DFT results

IrCuAl2 (P-6m2) by PBEsol -> elastic stiffness c33 299.0 GPa, elastic stiffness c44 68.52 GPa, ν_VRH 0.301, isotropic aggregate V_P 5.286 km/s, transverse sound velocity v_t of the polycrystalline aggregate 2.822 km/s, elastic-constant Debye temperature T_D 391.1 K